formula  symmetry  system  theory  surface energy γ [J m⁻²]
La3BiO  Pm-3m  (221) surface  r2SCAN+rVV10  0.98
AlTh2(111) surface  I4/mcm, no. 140  -  r2SCAN+rVV10  1.52
double perovskite strontium aluminum tantalate(100) surface  Fm-3m, no. 225  -  DFT (r2SCAN)  1.43
BeTa(021) surface  Cmcm, no. 63  -  DFT (PBEsol)  3.14
BiScB2O6(10-14) surface  R-3, no. 148  -  r2SCAN+rVV10  0.79
GaAu3Pd4(101) surface  I4/mmm, no. 139  -  DFT (r2SCAN)  1.42
Fe4PrB4(110) surface  P42/n, no. 86  -  DFT (r2SCAN)  2.07
Hf2CuGe2  C2/m  (20-1) surface  DFT (r2SCAN)  1.47
FeW2B2(013) surface  Immm, no. 71  -  DFT (r2SCAN)  3.42
AlMoHf(100) surface  Cmcm, no. 63  -  DFT (r2SCAN)  2.24
MoW4(310) surface  I4/m, no. 87  -  DFT (r2SCAN)  3.42
AlGa2InO6(22-1) surface  C2/c, no. 15  -  DFT (r2SCAN)  1.20
SnBeAg2S4(102) surface  I-42m, no. 121  -  r2SCAN+rVV10  0.63
ZrAuZn2  Fm-3m  (331) surface  DFT (r2SCAN)  1.32
Mn2MoB4(112) surface  Immm, no. 71  -  DFT (r2SCAN)  1.98
β-ditantalum nitride(10-10) surface  -  -  r2SCAN+rVV10  3.37
Ag5IrSc6(021) surface  Cmmm, no. 65  -  DFT (r2SCAN)  1.29
Ca2SbH(001) surface  P4/nmm, no. 129  -  DFT (r2SCAN)  0.49
AlBeLa3S7(10-10) surface  P63, no. 173  -  DFT (r2SCAN)  0.56
rock-salt tin telluride(111) surface  -  -  r2SCAN+rVV10  0.39
sodium zirconate (Na2ZrO3)  C2/c, no. 15  (13-3) surface  DFT (r2SCAN)  0.82
barium gallate (BaGa2O4)  P21, no. 4  (010) surface  DFT (r2SCAN)  1.15
ZnCdMg2S4(120) surface  Pmn21, no. 31  -  DFT (r2SCAN)  0.54
Cu3Y7Te12(001) surface  P1, no. 1  -  r2SCAN+rVV10  0.30